First-principles data

With LDA, we obtain for a two-dimensional crystal of SnSeTe (remark: doubtful) a WF of 5.12 eV. With PBE, we obtain for a two-dimensional crystal of TeMoO6 (both in-plane lattice constants changed by +1.5%) (remark: doubtful) a WF of 8.51 eV. With PW91, we obtain for a two-dimensional crystal of WSeTe (uniaxially strained by +6% along a shortest lattice vector) a WF of 4.91 eV. Calculations on a two-dimensional crystal of tungsten disulphide (WS2) (in-plane uniaxial ε = +0.75%, ⊥ shortest lattice translation) with PBE (remark: doubtful) yield a WF of 5.61 eV. With PBEsol, we obtain for a two-dimensional crystal of niobium(IV) selenide (NbSe2) a WF of 5.58 eV. With vdW-DF-cx, we obtain for a two-dimensional crystal of HfZrSe10 a WF of 5.05 eV. Calculations on a two-dimensional crystal of Fe2SSe (uniaxially strained by +3% along a shortest lattice vector) with PBEsol (remark: doubtful: the k-mesh, or the interpolation on it, may be too coarse) yield a WF of 4.56 eV. Calculations on a two-dimensional crystal of WSeO6 with PBE (remark: doubtful) yield a WF of 8.58 eV.